First-principles data

Crystal	Symmetry	Case	Method	Remark	Result	experiment
cubic zinc selenide	-	-	MACE-MPA-0+D3(BJ) (machine-learned potential)	-	longitudinal sound velocity v_l (polycrystalline) 4.379 km s⁻¹; polycrystalline transverse sound velocity 2.251 km s⁻¹; θ_D from the mean sound velocity 264.6 K	longitudinal speed of sound 4.27 km/s (298 K), transverse speed of sound 2.46 km/s, Debye temperature 270 K (cubic, single crystal)
tetragonal HfZrTiSiO8	I-4m2	(110) in-plane biaxial strain of +2%	MACE-MPA-0 (machine-learned potential)	-	atomic volume 12.1 Å³ per atom	-
HfZrSe4	-	atomically thin sheet	GGA-PBEsol	-	conduction band minimum below the vacuum level 5.16 eV	-
orthorhombic cadmium carbonate (CdCO3)	Pnma	cell parameters taken from SrCO3	GGA-PBE	doubtful	orientationally averaged effective hole mass (harmonic average) 3.479 m_0	-
Co2Si-type dinickel germanide	-	-	r²SCAN	-	DOS within ~0.4 eV of E_F 0.436 states/eV per atom	-
orthorhombic PbSi2Ge3	F222	-	PET-MAD-S 1.6 (machine-learned potential)	-	atomic volume 24.6 Å³ per atom	-
germanium-III	-	-	GGA-PBEsol	-	lattice parameter a 5.919 angstrom; lattice constant c 6.995 angstrom; ρ_calc 5.905 g/cm³; average nearest-neighbor distance 2.485 angstrom; minimum Ge–neighbor distance d_min 2.485 angstrom	a = 5.93, c = 6.98 Å (st12), density 5880 kg/m³ (γ, tP12, metastable, decompressed from high pressure)
clinoenstatite-type magnesium metagermanate	-	under an applied pressure of 3 GPa	GGA-PBE	-	maximum first-shell Mg–neighbour separation r_max 2.188 angstrom; ΔV/V -2.548 %	-
trigonal PbGe15	P3m1	-	GFN1-xTB (tight binding)	-	DOS within ~0.4 eV of E_F 0.113 states/eV per atom	-
TaNb3N4	Pmm2	-	GGA-PBEsol	-	formation energy from the elements -1.38 eV atom⁻¹	-
GeCrTe3	-	atomically thin sheet, +2.4% equibiaxial in-plane strain	TPSS	-	electron effective mass 0.61 m_0	-
orthorhombic PbAl2ZrO6	Imm2	-	GGA-PBEsol	-	maximum first-shell Pb–neighbour separation r_max 2.535 angstrom	-
tetragonal Li3SeS2	P4/mmm	under an applied pressure of 15 GPa	PW91	-	DOS within ~0.2 eV of E_F 0.245 states/eV per atom	-
orthorhombic Ti2CN	Pmm2	(100) in-plane biaxial strain of +1.2%	WC	-	theoretical band gap 0.00 eV	-
orthorhombic SnSi5	Amm2	-	GGA-PBE	-	formation energy from the elements 0.10 eV atom⁻¹	-
rhombohedral Cu4GaAl7	R3m	-	GGA-PBE	-	theoretical band gap 0.00 eV	-
orthorhombic platinum silicide	Pnma	uniaxially strained by +2% along [001]	GGA-PBEsol	-	maximum first-shell Pt–neighbour separation r_max 2.933 angstrom; ⟨ε_⊥⟩ -0.687 %	-
HfSi	Cmmm	-	GGA-PBE	-	DOS within ~0.2 eV of E_F 0.470 states/eV per atom; mean Fermi velocity ⟨v_F⟩ 4.969 10⁵ m/s	-
tetragonal Sr2ZrSnO6	P4/mmm	-	vdW-DF-C09	doubtful: it includes the strain energy of another functional's geometry	formation energy from the elements -3.01 eV atom⁻¹	-
WTeO6	P4mm	-	vdW-DF-cx	doubtful	orientationally averaged effective hole mass (harmonic average) 1.540 m_0	-
PbSi5C6	P3m1	-	GFN1-xTB (tight binding)	-	atomic volume 12.2 Å³ per atom	-
orthorhombic ZrTiSi2	Pmn21	+1% (001) biaxial strain, out-of-plane dimension fixed	DFT-LDA	-	theoretical band gap 0.00 eV	-
gallium telluride (GaTe)	-	atomically thin sheet	PBE+D3	-	theoretical band gap 1.46 eV	-
orthorhombic Ge3SiO8	Pmm2	-	GGA-PBE	-	formation energy from the elements -1.84 eV atom⁻¹	-